Computed values

PET-OMat-S (machine-learned potential) predicts that In₂Ga₂TiN₅ in R3m, No. 160 has a formation enthalpy of -0.4 eV atom⁻¹.